DFT results

Within HSE06 on r2SCAN geometries, an O atom (bonded to 1 In, 1 Ga and 1 Zn; 3.37 Å from the defect) at interstitial H (charge -1; as a hydroxyl; nearest metals Zn at 2.7 Å, Ga at 2.7 Å, Zn at 2.7 Å, In at 2.8 Å and In at 3.0 Å) in amorphous indium gallium zinc oxide with an atomic ratio of In:Ga:Zn = 4:2:3 (remark: such values missed their lab check; a learned potential made the glass; metals trap two of the electrons, and in HSE06 such forms are almost never as stable as charge +1; includes a lasting rearrangement of the glass) is found to have a ¹⁷O C_Q of 5.50 MHz. $\mathrm{Na_{i}}$ in Si (elemental silicon) was studied in DD-RSH-CAM (remark: a lower state may be missing; this method missed its lab check), where its max. stable charge state q equals 1 e and its minimum stable charge state equals 0.00 e. Within HSE06-D3(BJ)//r2SCAN+rVV10, the reaction N-AlMe2* + N → N-AlMe(CH2)* + NH (hydrogen abstraction by a radical; following N-H* + AlMe3 → N-AlMe2* + CH4; the grafted Al is bonded to one N and one NH2 of the surface) on AlN(10$\bar{1}$0) with every surface Al capped by one NH$_{2}$ and every surface N by one H (lateral cell size 0.93 nm²) (remark: not checked against measurements; no other adsorption site was searched) is found to have an initial-state adsorption energy ΔE$_{ads}$ (negative if energetically favourable) of -0.08 eV. Within ωB97M-V//ωB97X-D3(BJ), the gas-phase DEA reaction MoF$_{5}$Cl + e⁻ → MoF$_{5}$⁻ + Cl (remark: not checked against measurements) is found to have a thermochemical reaction threshold ΔE(0 K) of -1.53 eV. Within B2GP-PLYP-D3(BJ)//ωB97X-D3(BJ), the gas-phase dissociative electron attachment e⁻ + Zr(vinyl)(OMe)3 → Zr(vinyl)(OMe)2 + OCH3⁻ (remark: not checked against measurements) is found to have a thermochemical reaction threshold ΔE(0 K) of 3.53 eV. Mo(CO)(NO)* on Mo(111) was studied in rev-vdW-DF2 (remark: some starts fell apart, so it may be short-lived), where its intramolecular Mo–N bond length of the adsorbed species equals 2.13 Å, its intramolecular Mo–O bond length of the adsorbed species equals 2.00 Å and its intramolecular N–O bond length of the adsorbed species equals 1.40 Å. Within r2SCAN+rVV10, MoF$_{6}$ adsorbed on a bare Cu$_{2}$O(111) slab (molecular adsorption, coverage 0.81 nm⁻²) (remark: not checked against measurements; partly dissociated, with a bond stretched by over 18%; the gap nearly closes, so it's sensitive to the cell and method; distant slab atoms move, so it may depend on the cell's size; the surface is metastable, as it has a lower form) is found to have a binding energy to the surface (negative if bound) of -2.28 eV. A surface Ir atom (bonded to 9 Ir, and to Cl of the adsorbate; 1.2 Å below the adsorbate-free surface's top heavy atom; one of 2 alike) beside intact adsorbed MoO2Cl2 on Ir(111) with a quarter monolayer of O adsorbed at fcc hollows in a (2×2) pattern (surface concentration Γ = 0.98 nm⁻²) was studied in RPBE ΔSCF on r2SCAN+rVV10 geometries (remark: its lab check passed, but had no case like this; a bond of the surface opens), where its Ir 4f7/2 core-level binding energy (CLBE, Fermi-level reference, aligned to one measured peak) equals 60.46 eV and its XPS chemical shift of Ir 4f7/2 from the substrate component equals -0.35 eV. Within HSE06 on r2SCAN geometries, an O atom (bonded to 1 In and 3 Zn; 3.04 Å from the defect) at interstitial H (charge -1; as H on metal; nearest metals In at 1.9 Å, In at 2.0 Å, Zn at 3.1 Å, Zn at 3.2 Å and In at 3.3 Å) in amorphous In-Ga-Zn oxide (In:Ga:Zn = 2:1:2) (remark: such values missed their lab check; a learned potential made the glass; the structure isn't a minimum in HSE06; usually not the lowest form at this charge) is found to have a ¹⁷O C_Q of 1.14 MHz. Within r2SCAN meta-GGA, an O atom (bonded to 3 In and 1 Ga; 2.96 Å from the defect) at interstitial H (charge -1; as a hydroxyl; nearest metals In at 2.6 Å, Ga at 2.6 Å, Ga at 2.8 Å, In at 2.8 Å and In at 3.1 Å) in amorphous In-Ga-Zn oxide (In:Ga:Zn = 10:1:1) (remark: such values missed their lab check; a learned potential made the glass; it may ionize in a larger cell; metals trap two of the electrons, and in HSE06 such forms are almost never as stable as charge +1; includes a lasting rearrangement of the glass; the sign means little, as η is near 1) is found to have a ¹⁷O C_Q of -1.56 MHz and an electric-field-gradient (EFG) asymmetry η of 0.90. (N_O + H) near the a-SiO$_{2}$/a-InGaZnO$_{4}$ interface (model 2) (within non-crystalline InGaZnO$_{4}$, 1.5 Å from interface no. 1) was studied in HSE06 hybrid DFT (remark: one site in one model; an unsure charge correction; the passivant doesn't stay bonded at the defect; a nearby site is lower; a lower state of another sort isn't counted; includes a wider rearrangement of the stack; its depth differs with its charge; not checked against measurements), where its detachment energy of hydrogen as a free atom when the Fermi level lies at the valence band edge of amorphous InGaZnO$_{4}$ equals 6.40 eV. ZrO$_{2}$:Co (Pca2₁, 3.12% cation-site substitution, 1.56% of O sites vacant for charge balance) (stress-free, Zr$_{31}$CoO$_{63}$ SQS supercell, one configuration) was studied in r2SCAN+rVV10 (remark: not checked against measurements), where its calculated energy gap (counting any defect levels) equals 2.10 eV. Within RPBE//r2SCAN+rVV10, the reaction O-H* + MoO2Cl2 → O-MoO2Cl* + HCl (first ligand exchange) on hydroxylated hexagonal La2O3(0001), with 10.0 OH per nm² (1.20 nm² cell) (remark: not checked against measurements; a more strongly bound state lies off this path; other bonds change too) is found to have a binding energy before reaction (negative if bound) of -1.17 eV. $\mathrm{V_{Si}}$ in hafnon (hafnium(IV) silicate) (M$_{tot}$ = 1 μ_B at q = -1, M$_{tot}$ = 2 μ_B at q = -2, metastable state at q = -2) was studied in DD-r2SCAN (remark: one charge is never the lowest (negative U); such values missed their lab check), where its E(q = -1, R$_{eq}$ of q = -2) − E(q = -1, R$_{eq}$ of q = -1) equals 1.22 eV, its Huang-Rhys parameter for charge state -1, from the relaxed geometry of charge state -2 equals 41, its effective mode energy in charge state -1, one-dimensional -1/-2 configuration coordinate equals 24 meV, its E(q = -2, R$_{eq}$ of q = -1) − E(q = -2, R$_{eq}$ of q = -2) equals 1.08 eV, its Huang-Rhys parameter for charge state -2, from the relaxed geometry of charge state -1 equals 39 and its effective mode energy in charge state -2, one-dimensional -1/-2 configuration coordinate equals 22 meV. Within r2SCAN-D4//ωB97X-D3(BJ), the gas-phase dissociative electron attachment e⁻ + TiI3 → TiI2⁻ + I (remark: not checked against measurements; a ground state's spin is unsure) is found to have a thermochemical reaction threshold ΔE(0 K) of 1.34 eV. Within r2SCAN with a full core hole, an O atom (neighbours Ga at 1.96 Å (which has 4 O), Ga at 2.00 Å (4 O), Ga at 2.02 Å (5 O), In at 2.17 Å (5 O); 2.41 Å from the defect) at an O vacancy (charge +2; the missing O was bonded to 1 In, 2 Ga and 1 Zn; nearest metals In at 2.3 Å, Zn at 2.3 Å, Ga at 2.4 Å, Ga at 2.7 Å and Ga at 2.9 Å) in amorphous InGaZnO$_{4}$ (a-InGaZnO$_{4}$) (broadening = 1 eV, energy calibrated to expt. ZnO peak) (remark: such values missed their lab check; a learned potential made the glass; includes a lasting rearrangement of the glass) is found to have an O K-edge absorption onset at a cross section of 0.25 Mb of 532.84 eV, a centroid energy of the O K-edge absorption spectrum between 528 and 548 eV of 538.65 eV, a position of the 1st of 3 absorption peaks at the O K edge of 534.8 eV, an O K-edge photoabsorption peak location (no. 2 of 3) of 538.0 eV and an O K-edge photoabsorption peak location (no. 3 of 3) of 544.4 eV.